DFT results

1. half-Heusler MgPtSb (F-43m), neutral Vac(Mg) defect, 24 atoms per supercell: vdW-DF density of states within about 0.4 eV of the Fermi energy 0.461 states/eV per atom